Computed values

* PdIn3 [Pm-3m]: PBEsol computed E_g 0.00 eV